According to GGA-PBEsol, B<sub>3</sub>N<sub>4</sub>Sc (space group P-43m) (P-43m configuration) has a threshold energy for strong absorption (10 per micrometer) of 3.558 eV, a spectral reflectance at 589 nm of 21.25 %, a real part of the complex refractive index at 589 nm of 2.711, a k at 589 nm of 0.000, a real part of the complex refractive index at 193 nm of 2.563 and a k at 193 nm of 0.994.

According to r2SCAN+D3(BJ), POCl3 (space group Pmn21) has a threshold energy for strong absorption (10 per micrometer) of 6.291 eV, a spectral reflectance at 589 nm of 6.260 %, a real part of the complex refractive index at 589 nm of 1.667, a k at 589 nm of 0.000, a real part of the complex refractive index at 193 nm of 2.143 and a k at 193 nm of 0.209.

According to rev-vdW-DF2, tin sulfide (SnS<sub>3</sub>) (space group P2<sub>1</sub>/m) (P = 1.5 GPa) has a threshold energy for strong absorption (10 per micrometer) of 0.863 eV, a spectral reflectance at 589 nm of 47.15 %, a real part of the complex refractive index at 589 nm of 2.972, a k at 589 nm of 2.591, a real part of the complex refractive index at 193 nm of 1.498 and a k at 193 nm of 1.819.

At the evGW0@r2SCAN level, SeTeZr (space group I2<sub>1</sub>2<sub>1</sub>2<sub>1</sub>) (uniaxial [010] strain of +1%) shows a threshold energy for strong absorption (10 per micrometer) of 2.845 eV, a spectral reflectance at 589 nm of 21.55 %, a real part of the complex refractive index at 589 nm of 2.733, a k at 589 nm of 0.000, a real part of the complex refractive index at 193 nm of 1.461 and a k at 193 nm of 1.516.

At the r2SCAN meta-GGA level, potassium tantalum nitride (KTaN<sub>2</sub>) (space group Fd-3m) shows a threshold energy for strong absorption (10 per micrometer) of 2.770 eV, a spectral reflectance at 589 nm of 19.86 %, a real part of the complex refractive index at 589 nm of 2.608, a k at 589 nm of 0.003, a real part of the complex refractive index at 193 nm of 1.759 and a k at 193 nm of 0.731.

According to GGA-PBEsol, magnesium cadmium selenide (MgCdSe<sub>2</sub>) (space group Amm2) ((100) biaxial strain, ε = +1%) has a threshold energy for strong absorption (10 per micrometer) of 2.766 eV, a spectral reflectance at 589 nm of 21.68 %, a real part of the complex refractive index at 589 nm of 2.723, a k at 589 nm of 0.213, a real part of the complex refractive index at 193 nm of 2.345 and a k at 193 nm of 1.972.

According to r2SCAN+D3(BJ), O<sub>8</sub>Se<sub>3</sub>Te (space group Pm) has a threshold energy for strong absorption (10 per micrometer) of 4.334 eV, a spectral reflectance at 589 nm of 14.19 %, a real part of the complex refractive index at 589 nm of 2.209, a k at 589 nm of 0.000, a real part of the complex refractive index at 193 nm of 2.206 and a k at 193 nm of 1.486.

According to PBEsol0, niobium molybdenum oxide (Nb<sub>2</sub>MoO<sub>8</sub>) (space group Cmm2) has a threshold energy for strong absorption (10 per micrometer) of 4.434 eV, a spectral reflectance at 589 nm of 15.11 %, a real part of the complex refractive index at 589 nm of 2.272, a k at 589 nm of 0.000, a real part of the complex refractive index at 193 nm of 2.517 and a k at 193 nm of 1.511.

According to GGA-PBEsol, AlPo<sub>2</sub>Tl (space group I4/mcm) (+4.5% (001) biaxial strain, out-of-plane dimension fixed) has a threshold energy for strong absorption (10 per micrometer) of 1.364 eV, a spectral reflectance at 589 nm of 48.00 %, a real part of the complex refractive index at 589 nm of 4.842, a k at 589 nm of 1.766, a real part of the complex refractive index at 193 nm of 0.926 and a k at 193 nm of 2.029.

At the GGA-PBEsol level, CdAlF5 (space group Immm) (on the lattice of CuAlF5) shows a threshold energy for strong absorption (10 per micrometer) of 6.999 eV, a spectral reflectance at 589 nm of 3.590 %, a real part of the complex refractive index at 589 nm of 1.468, a k at 589 nm of 0.000, a real part of the complex refractive index at 193 nm of 1.659 and a k at 193 nm of 0.034.

According to sX-LDA, barium tin oxide (BaSnO<sub>2</sub>) (space group Pmmn) has a threshold energy for strong absorption (10 per micrometer) of 1.816 eV, a spectral reflectance at 589 nm of 16.00 %, a real part of the complex refractive index at 589 nm of 1.811, a k at 589 nm of 0.850, a real part of the complex refractive index at 193 nm of 1.982 and a k at 193 nm of 1.035.

According to GGA-PBEsol, potassium aluminum selenide (KAlSe<sub>2</sub>) (space group I4/mcm) ((001) biaxial strain, ε = -2.4%) has a threshold energy for strong absorption (10 per micrometer) of 3.603 eV, a spectral reflectance at 589 nm of 20.07 %, a real part of the complex refractive index at 589 nm of 2.623, a k at 589 nm of 0.000, a real part of the complex refractive index at 193 nm of 1.969 and a k at 193 nm of 2.146.

According to HSE06 hybrid DFT, chalcopyrite AgAlSe<sub>2</sub> (uniaxial strain ∥ [110]: +1.6%, transverse dimensions constant) has a threshold energy for strong absorption (10 per micrometer) of 3.858 eV, a spectral reflectance at 589 nm of 18.40 %, a real part of the complex refractive index at 589 nm of 2.502, a k at 589 nm of 0.001, a real part of the complex refractive index at 193 nm of 2.388 and a k at 193 nm of 1.601. Experiment gives unstrained AgAlSe2 (chalcopyrite, I-42d) a refractive index of 2.47.

According to HSE06 hybrid DFT, C<sub>2</sub>Cu<sub>2</sub>N<sub>2</sub>SeTe (space group P3m1) has a threshold energy for strong absorption (10 per micrometer) of 3.793 eV, a spectral reflectance at 589 nm of 15.11 %, a real part of the complex refractive index at 589 nm of 2.272, a k at 589 nm of 0.000, a real part of the complex refractive index at 193 nm of 1.536 and a k at 193 nm of 1.012.

At the TASK level, magnesium cadmium zinc selenide (MgCdZnSe<sub>3</sub>) (space group P6<sub>3</sub>mc) (P = 6 GPa) shows a threshold energy for strong absorption (10 per micrometer) of 4.221 eV, a spectral reflectance at 589 nm of 14.61 %, a real part of the complex refractive index at 589 nm of 2.237, a k at 589 nm of 0.000, a real part of the complex refractive index at 193 nm of 2.604 and a k at 193 nm of 1.198.

According to r2SCAN meta-GGA, InCdGaF6 (space group P312) has a threshold energy for strong absorption (10 per micrometer) of 3.624 eV, a spectral reflectance at 589 nm of 7.046 %, a real part of the complex refractive index at 589 nm of 1.723, a k at 589 nm of 0.000, a real part of the complex refractive index at 193 nm of 1.466 and a k at 193 nm of 0.475.

At the HSE12s level, LiZrPtGa intermetallic (space group F-43m) shows a threshold energy for strong absorption (10 per micrometer) of 2.354 eV, a spectral reflectance at 589 nm of 45.07 %, a real part of the complex refractive index at 589 nm of 5.085, a k at 589 nm of 0.011, a real part of the complex refractive index at 193 nm of 1.828 and a k at 193 nm of 3.158.

According to rev-vdW-DF2, CHN (space group I4mm) (P = 2 GPa) has a threshold energy for strong absorption (10 per micrometer) of 6.099 eV, a spectral reflectance at 589 nm of 7.590 %, a real part of the complex refractive index at 589 nm of 1.760, a k at 589 nm of 0.000, a real part of the complex refractive index at 193 nm of 2.662 and a k at 193 nm of 0.369.

According to HSE06 hybrid DFT, magnesium oxide (MgO) (space group P3m1) (in the ZnO lattice) has a threshold energy for strong absorption (10 per micrometer) of 5.650 eV, a spectral reflectance at 589 nm of 5.678 %, a real part of the complex refractive index at 589 nm of 1.626, a k at 589 nm of 0.000, a real part of the complex refractive index at 193 nm of 1.855 and a k at 193 nm of 0.249. Measurements on unstrained MgO (Fm-3m) find a refractive index of 1.7366 (at 589 nm, isotropic).

According to B3PW91, CaCdO<sub>6</sub>WZn (space group R3) has a threshold energy for strong absorption (10 per micrometer) of 4.916 eV, a spectral reflectance at 589 nm of 12.36 %, a real part of the complex refractive index at 589 nm of 2.084, a k at 589 nm of 0.000, a real part of the complex refractive index at 193 nm of 1.961 and a k at 193 nm of 1.558.

According to DFT-LDA, TiSeS4 (space group P2/m) (-2.4% biaxial strain in the (100) plane) has a threshold energy for strong absorption (10 per micrometer) of 0.915 eV, a spectral reflectance at 589 nm of 37.44 %, a real part of the complex refractive index at 589 nm of 3.316, a k at 589 nm of 1.605, a real part of the complex refractive index at 193 nm of 0.851 and a k at 193 nm of 1.950.

At the B3PW91 level, moissanite-6H (CSi) ([1-100]–[11-20] shear strain: +1.5%) shows a threshold energy for strong absorption (10 per micrometer) of 5.885 eV, a spectral reflectance at 589 nm of 18.27 %, a real part of the complex refractive index at 589 nm of 2.493, a k at 589 nm of 0.000, a real part of the complex refractive index at 193 nm of 3.500 and a k at 193 nm of 0.285. In the lab, unstrained CSi (6H, P63mc) shows a refractive index of 2.6 (visible range).

According to HSE06 hybrid DFT, Cu<sub>2</sub>Se<sub>3</sub>Si (space group Cc) has a threshold energy for strong absorption (10 per micrometer) of 2.085 eV, a spectral reflectance at 589 nm of 31.63 %, a real part of the complex refractive index at 589 nm of 3.495, a k at 589 nm of 0.492, a real part of the complex refractive index at 193 nm of 2.330 and a k at 193 nm of 1.508.

According to DFT-LDA, magnesium zinc mercury arsenide (Mg<sub>4</sub>ZnHgAs<sub>4</sub>) (space group P3m1) (uniaxial [0001] strain of -1.5%) has a threshold energy for strong absorption (10 per micrometer) of 1.372 eV, a spectral reflectance at 589 nm of 44.76 %, a real part of the complex refractive index at 589 nm of 4.564, a k at 589 nm of 1.446, a real part of the complex refractive index at 193 nm of 0.899 and a k at 193 nm of 2.447.

According to RS-DDH, barium lutetium oxide (Ba<sub>2</sub>Lu<sub>2</sub>O<sub>5</sub>) (space group C2/m) has a threshold energy for strong absorption (10 per micrometer) of 6.208 eV, a spectral reflectance at 589 nm of 9.439 %, a real part of the complex refractive index at 589 nm of 1.887, a k at 589 nm of 0.000, a real part of the complex refractive index at 193 nm of 2.425 and a k at 193 nm of 0.230.

According to mTASK, AsBaO<sub>8</sub>PSr<sub>2</sub> (space group R3m) has a threshold energy for strong absorption (10 per micrometer) of 7.746 eV, a spectral reflectance at 589 nm of 6.077 %, a real part of the complex refractive index at 589 nm of 1.654, a k at 589 nm of 0.000, a real part of the complex refractive index at 193 nm of 1.830 and a k at 193 nm of 0.000.

According to LAK, PbGe2SSe2 (space group Imm2) (at 6 GPa) has a threshold energy for strong absorption (10 per micrometer) of 1.398 eV, a spectral reflectance at 589 nm of 49.24 %, a k at 589 nm of 1.964, a real part of the complex refractive index at 193 nm of 1.066 and a k at 193 nm of 1.995.

At the mBJ level, beryllium magnesium telluride (BeMg<sub>2</sub>Te<sub>3</sub>) (space group Cmc2<sub>1</sub>) shows a threshold energy for strong absorption (10 per micrometer) of 4.064 eV, a spectral reflectance at 589 nm of 18.01 %, a real part of the complex refractive index at 589 nm of 2.475, a k at 589 nm of 0.000 and a k at 193 nm of 2.427.

According to HSE06 hybrid DFT, MgZn5S6 (space group C222) (-2% uniaxial strain along [001]) has a threshold energy for strong absorption (10 per micrometer) of 4.838 eV, a spectral reflectance at 589 nm of 15.56 %, a real part of the complex refractive index at 589 nm of 2.303, a k at 589 nm of 0.000, a real part of the complex refractive index at 193 nm of 3.157 and a k at 193 nm of 0.831.

At the MN15 level, Ba<sub>2</sub>CuInO<sub>3</sub>S (space group P4/nmm) ([110]–[001] shear strain: +3%) shows a threshold energy for strong absorption (10 per micrometer) of 5.128 eV, a spectral reflectance at 589 nm of 12.43 %, a real part of the complex refractive index at 589 nm of 2.089, a k at 589 nm of 0.000, a real part of the complex refractive index at 193 nm of 2.292 and a k at 193 nm of 0.596.

At the GGA-PBEsol level, HfLiNaO<sub>6</sub>Te (space group R3) shows a threshold energy for strong absorption (10 per micrometer) of 3.821 eV, a spectral reflectance at 589 nm of 11.76 %, a real part of the complex refractive index at 589 nm of 2.044, a k at 589 nm of 0.000, a real part of the complex refractive index at 193 nm of 2.516 and a k at 193 nm of 0.401.

According to r2SCAN meta-GGA, copper niobium oxide (CuNbO<sub>3</sub>) (space group P2<sub>1</sub>/c) has a threshold energy for strong absorption (10 per micrometer) of 1.576 eV, a spectral reflectance at 589 nm of 33.37 %, a real part of the complex refractive index at 589 nm of 3.043, a k at 589 nm of 1.387, a real part of the complex refractive index at 193 nm of 2.046 and a k at 193 nm of 1.443.